Computed values

compound, space group, case, functional, volume [Å³ per atom]
tetragonal CaLa2NSn, "P4/mmm, No. 123", -, PET-MAD-S 1.6 (machine-learned potential), 25.5
tetragonal AuCuPdSn, "I-4m2, No. 119", -, MACE-MPA-0 (machine-learned potential), 16.7
tetragonal In3IrLa, "I4mm, No. 107", -, hybrid DFT (HSE06), 24.4
rhombohedral BeCdS4Zn2, "R3m, No. 160", +3% equibiaxial strain in (0001), MACE-MPA-0 (machine-learned potential), 21.0
Cu2InBTe4, I-4, -, DFT-PBEsol, 25.2
Ta2Cu, P21/m, -, DFT (r2SCAN), 15.9
Hg2ZnSeTe2, Imm2, at 3 GPa, DFT (r2SCAN), 29.3
rhombohedral CaN2Zr, "R-3m, No. 166", -, DFT-PBEsol, 13.0